Simulation summary

We ran r2SCAN on ordered Mg0.375Zn0.625S0.625Se0.375 (Pm) and found that its cell length a is 6.866 angstrom, its b lattice parameter is 3.957 angstrom and its unit-cell edge length c is 12.92 angstrom.
We ran r2SCAN on a neutral vacancy on the Ta sublattice in YTaCo4B4 (P4/mmm) (periodic cell with 40 atoms) and found that its mean density of states in a window of roughly ±0.4 eV centred on E_F is 0.457 states/eV per atom.
When the (110) surface of TiNbWAl (P4mm) (11.5 Å film) is calculated with rev-vdW-DF2, the E_vac − E_F is 4.88 eV.
When the (100) surface of KAuCl2 (C2/m) (8.1 Å film) is calculated with WC (remark: doubtful: it includes the strain energy of another functional's geometry), the surface formation energy is 0.05 J/m2.
We ran r2SCAN on AgCd2AlSe4 (I-42m) and found that its computed minimum direct band gap is 1.304 eV.
We ran PBEsol on Ag3Cu7 (P4mm) and found that its E_f is 0.06 eV atom⁻¹.
When the (100) surface plane of LaCuIrGe2 (I-4m2) (slab thickness = 4.2 Å) is calculated with PBEsol, the mean density of states in a window of roughly ±0.2 eV centred on E_F is 0.656 states/eV per atom.
We ran r2SCAN on the (11-20) surface plane of Co3Ag (P-6m2) (slab thickness = 5.2 Å) (remark: doubtful) and found that its electron spin polarization in an energy window around E_F is -54.22 %.
We ran PET-MAD-S 1.6 (machine-learned potential) on ordered Rb0.5Na0.5Mg0.25Cd0.75Bi (Fmm2) and found that its volume per atom is 33.8 Å3/atom.
When the (110) surface plane of LaZrPd2 (P4/mmm) (slab thickness = 9.5 Å) is calculated with AM05 (remark: doubtful), the mean density of states in a window of roughly ±0.2 eV centred on E_F is 0.978 states/eV per atom.
When a neutral Se interstitial in Ga2Se3 (digallium triselenide) (C2/m) (Ga-rich environment, 30 atoms per supercell) is calculated with MACE-MPA-0+D3(BJ) (machine-learned potential), the formation energy is 1.60 eV.
When the (100) surface plane of CaIrB (C2/m) (slab thickness = 10.4 Å) is calculated with LDA (remark: doubtful: it includes the strain energy of another functional's geometry), the surface formation energy is 2.07 J/m2.
We ran PBEsol on rock-salt gallium(III) phosphide (Fm-3m) and found that its mean density of states in a window of roughly ±0.2 eV centred on E_F is 0.528 states/eV per atom and its ⟨v_F⟩ is 8.391 10⁵ m/s.
We ran sX-LDA on Ca4Zn2N2BiSb (I4/mmm) and found that its computed energy band gap is 0.00 eV.
We ran PBEsol on the (010) surface of BiTeS (C2/m) (6.4 Å film) and found that its E_vac − E_F is 4.18 eV.
When an atomically thin sheet of ScTeI (P3m1) (1L) is calculated with r²SCAN+D3(BJ), the cleavage energy is 0.28 J/m2.